Computed values

Co3Ir4Ru (space group P2), shear strain of +6.75% between the [001] and [010] directions
functional: LAK
remark: doubtful
E_strain: 25.47 meV per atom
shear component of the stress tensor: 9.668 GPa

Na2LiCo3O6 (space group C2/m), +1.5% biaxial strain in the (001) plane
functional: PET-OMat-S (machine-learned potential)
E_strain: 2.911 meV per atom
mean in-plane stress (negative in compression): 3.292 GPa

Mg2SnSiO6 (space group R3), +3% biaxial strain in the (0001) plane
functional: PBEsol+D3(BJ)
E_strain: 23.54 meV per atom
mean in-plane stress (negative in compression): 12.43 GPa

2H delafossite copper indium oxide, (0001) plane strained biaxially by -1%
functional: DFT-PBEsol
E_strain: 1.966 meV per atom
mean in-plane stress (negative in compression): -1.929 GPa

InSc6N7 (space group R-3m), (0001) plane strained biaxially by -2%
functional: DFT-PBEsol
E_strain: 14.62 meV per atom
mean in-plane stress (negative in compression): -10.35 GPa

tausonite (strontium titanium oxide), +2.25% uniaxial deformation along [111]
functional: DFT-PBEsol
E_strain: 4.887 meV per atom
uniaxial stress σ (positive in tension): 6.114 GPa

ordered Ge1.5Si1.5N4 (space group P-6), (0001) plane strained biaxially by -2%
functional: DFT-PBE
E_strain: 13.28 meV per atom
mean in-plane stress (negative in compression): -9.280 GPa

TiZrHf2O8 (space group I-42m), (001) plane strained biaxially by +3%, remaining dimensions unchanged
functional: DFT-PBE
E_strain: 31.66 meV per atom
mean in-plane stress (negative in compression): 14.67 GPa

ordered Hf0.25Ti0.75O2 (space group C2/m), (100) plane strained biaxially by +2%
functional: GFN1-xTB (tight binding)
E_strain: 5.807 meV per atom
mean in-plane stress (negative in compression): 4.778 GPa

Ti2CaBaO6 (space group Fm-3m), (110) plane strained biaxially by +3%
functional: DFT-PBEsol
E_strain: 23.40 meV per atom
mean in-plane stress (negative in compression): 9.965 GPa

Ba5In4S7Te4 (space group Imm2), -1% biaxial strain in the (001) plane
functional: MACE-MPA-0+D3(BJ) (machine-learned potential)
E_strain: 1.372 meV per atom
mean in-plane stress (negative in compression): -0.707 GPa

CuRh2Se4 (space group Fd-3m), +1% biaxial strain in the (110) plane
functional: DFT-PBEsol
E_strain: 1.110 meV per atom
mean in-plane stress (negative in compression): 0.979 GPa

NbMnSi2 (space group P21), under uniaxial strain of +1.6% in the [010] direction, other dimensions fixed
functional: MACE-MPA-0 (machine-learned potential)
E_strain: 3.186 meV per atom
uniaxial stress σ (positive in tension): 4.354 GPa

ordered AlP0.5As0.5 (space group R3m), (0001) plane strained biaxially by -1.2%
functional: WC
E_strain: 3.485 meV per atom
mean in-plane stress (negative in compression): -2.145 GPa

LiC (space group Immm), (100) plane strained biaxially by -2.25%, remaining dimensions unchanged
functional: PET-OMAD-S (machine-learned potential)
E_strain: 5.552 meV per atom
mean in-plane stress (negative in compression): -3.616 GPa

Pb2SnSi3Ge6 (space group P31m), (0001) plane strained biaxially by -2.4%, remaining dimensions unchanged
functional: DFT-PBEsol
E_strain: 14.23 meV per atom
mean in-plane stress (negative in compression): -3.930 GPa

Ti4CN (space group I-4m2), -2% uniaxial deformation along [100]
functional: GFN1-xTB (tight binding)
E_strain: 2.713 meV per atom
uniaxial stress σ (positive in tension): -3.653 GPa

MoBaP2O8 (space group C2/m), (001) plane strained biaxially by +1.6%
functional: PET-OMat-S (machine-learned potential)
E_strain: 3.027 meV per atom
mean in-plane stress (negative in compression): 2.004 GPa

rock-salt LaN (space group Fm-3m), -1.2% uniaxial strain along [001]
functional: DFT-PBEsol
E_strain: 1.325 meV per atom
uniaxial stress σ (positive in tension): -2.211 GPa

V3Sb2Se3 (space group P-62m), under uniaxial strain of +2.4% in the [0001] direction, other dimensions fixed
functional: PET-OMat-S (machine-learned potential)
E_strain: 2.976 meV per atom
uniaxial stress σ (positive in tension): 1.994 GPa

ZnCd4SeS4 (space group Cm), -1.2% uniaxial deformation along [010]
functional: SevenNet-l3i5 (machine-learned potential)
E_strain: 0.533 meV per atom
uniaxial stress σ (positive in tension): -0.556 GPa

indium monosulfide, ultrathin sheet, uniaxial strain of +4.5% parallel to the shortest primitive vector
functional: DFT-PBE
E_strain: 9.894 meV per atom
uniaxial stress (tension positive): 2.071 N/m

Pb4Pd (space group Ccce), under uniaxial strain of +1% in the [010] direction, other dimensions fixed
functional: EAM (force field)
E_strain: 0.340 meV per atom
uniaxial stress σ (positive in tension): 0.377 GPa

Pt3CoGeSi3 (space group Pm), (010) plane strained biaxially by -1%
functional: SevenNet-0 (machine-learned potential)
E_strain: 0.932 meV per atom
mean in-plane stress (negative in compression): -1.049 GPa